compound; space group; functional; remark; ratio of bulk to shear moduli (K/G); longitudinal sound velocity [km s⁻¹]; shear sound velocity [km s⁻¹]; Debye velocity [km s⁻¹]; θ_Debye [K]; lower limit of lattice thermal conductivity [W/(m K)]
Ca(O2)2; P2/m; r²SCAN+rVV10; -; 2.03; 5.06; 2.76; 3.08; 387; 1.0
SrYCuTe2S; Cmcm; r²SCAN+rVV10; -; 1.59; 4.19; 2.45; 2.72; 273; 0.57
intermetallic SrPtZn2Al; Imm2; DFT-r2SCAN; metallic, and in good metals electrons carry most of the heat; 2.71; 3.85; 1.92; 2.15; 235; 0.58
Heusler LuNi2Sn; -; DFT-r2SCAN; metallic, and in good metals electrons carry most of the heat; 2.87; 4.25; 2.08; 2.33; 276; 0.74
intermetallic MnFeNiAl; F-43m; DFT-r2SCAN; metallic, and in good metals electrons carry most of the heat; 1.73; 6.56; 3.75; 4.17; 545; 1.5
intermetallic RuAl12; Im-3; DFT-r2SCAN; metallic, and in good metals electrons carry most of the heat; 1.47; 7.56; 4.52; 5.00; 591; 1.5
weberite-type Ho3TaO7; -; DFT-r2SCAN; -; 1.72; 5.53; 3.17; 3.52; 445; 1.2
intermetallic Ba2Zn2Bi3; Cmcm; r²SCAN+rVV10; metallic, and in good metals electrons carry most of the heat; 2.25; 2.74; 1.45; 1.62; 153; 0.32
ZrGeTe3; Pnma; r²SCAN+rVV10; -; 1.56; 2.67; 1.57; 1.74; 164; 0.32
intermetallic Y3Mg3Pd2Zn; P-62m; DFT-r2SCAN; metallic, and in good metals electrons carry most of the heat; 3.22; 4.33; 2.03; 2.28; 243; 0.60
strontium rhodium arsenide SrRhAs2; Cmcm; DFT-r2SCAN; metallic, and in good metals electrons carry most of the heat; 2.92; 4.31; 2.09; 2.35; 252; 0.61
Zr2Rh2Sn; P4/mbm; DFT-r2SCAN; metallic, and in good metals electrons carry most of the heat; 3.06; 5.01; 2.39; 2.69; 302; 0.77
BaLa(BO3)2; R-3; DFT-r2SCAN; metallic, and in good metals electrons carry most of the heat; 3.57; 4.94; 2.23; 2.52; 300; 0.84
intermetallic Rh2PtZn3; P-3m1; DFT-r2SCAN; metallic, and in good metals electrons carry most of the heat; 2.40; 5.02; 2.60; 2.91; 364; 1.0
intermetallic Ti4Co3Ir; R-3m; DFT-r2SCAN; metallic, and in good metals electrons carry most of the heat; 2.00; 5.98; 3.28; 3.66; 454; 1.2
intermetallic HfTiSn; P-62m; DFT-r2SCAN; metallic, and in good metals electrons carry most of the heat; 2.18; 4.60; 2.45; 2.74; 299; 0.71
Y2Zr2O7 pyrochlore; -; DFT-r2SCAN; -; 1.83; 7.50; 4.22; 4.69; 592; 1.6
Ga2SiS; I-42d; DFT-r2SCAN; -; 1.68; 5.66; 3.26; 3.62; 387; 0.88
intermetallic VPd11; Cmmm; DFT-r2SCAN; metallic, and in good metals electrons carry most of the heat; 3.07; 4.77; 2.27; 2.56; 311; 0.86
ErAl3C3; P63/mmc; DFT-r2SCAN; -; 1.14; 8.25; 5.25; 5.77; 744; 2.0
Ho6Ni2Sn; Immm; DFT-r2SCAN; metallic, and in good metals electrons carry most of the heat; 2.33; 3.28; 1.71; 1.92; 196; 0.44
intermetallic CoAuZn2; P4/mmm; DFT-r2SCAN; metallic, and in good metals electrons carry most of the heat; 2.94; 4.09; 1.98; 2.22; 276; 0.78
La2MnZnN; P4/mmm; DFT-r2SCAN; metallic, and in good metals electrons carry most of the heat; 1.65; 4.75; 2.75; 3.05; 328; 0.74
intermetallic Mg2RhGa; P63/mmc; DFT-r2SCAN; metallic, and in good metals electrons carry most of the heat; 2.43; 5.12; 2.64; 2.95; 339; 0.86